Simulation summary

ordered Hf0.5Zr0.5O2 (#7), platinum at the hafnium position, polar orthorhombic phase, Hf and Zr in alternate (001) planes, charge +1, spin 1/2, about C1 symmetry, nucleus: O with 1 Pt at 1.92 Å, 1 Zr at 2.38 Å and 1 Hf at 2.43 Å, with the most spin by HSE => ¹⁷O hyperfine coupling (A_xx + A_yy + A_zz)/3 -48.2 MHz, ¹⁷O anisotropic hfi parameter (A∥ − a)/2 -94.5 MHz, ¹⁷O quadrupole coupling constant 9.58 MHz, asymmetry parameter η 0.54, N↑ − N↓ in the atom's Voronoi cell 0.608 electrons, s-projected spin magnetization within the atom's PAW sphere 0.010 electrons
Sc (P63/mmc), (0001) surface, 15.6 Å slab, relaxed in the 1×1 cell, cut between atomic planes 2.59 Å apart by r²SCAN (remark: a lower, probably false magnetic state was set aside) => workfunction 3.56 eV; vs expt.: Sc (hcp, P63/mmc): work function = 3.5 eV